| formula | space group | case | functional | remark | relaxed work of separation (both faces together) [J/m²] |
|---|---|---|---|---|---|
| Ru | P63/mmc | cleavage through a sheet of Pd on Ru sites in the (0001) plane, 3.95 Pd per nm² or 1 per 4 primitive cells of the plane, neutral cell, cut between atomic planes 2.13 Å apart | RPBE on rescaled r2SCAN geometries | not checked against measurements | 4.29 |